Computed values

When a surface Ni atom (bonded to 4 Si, and to Si of the adsorbate; level with the adsorbate-free surface's top heavy atom) beside reacted SiCl2 (split into ClSi (on Ni and Si) and Cl (on Si)) on clean (010)-oriented NiSi surface (Pnma convention, b shorter than a and c) (adsorbed at a surface density of 0.89 × 10¹⁴ per cm²) is calculated with r²SCAN+rVV10 (remark: the thin slab distorts; the surface is metastable, as it has a lower form; other products may be lower), the minimum bond distance r_min(Ni–Si) is 2.24 angstrom, the d_max(Ni–Si) is 2.35 angstrom and the surface–adsorbate Ni–Si bond length is 2.35 angstrom.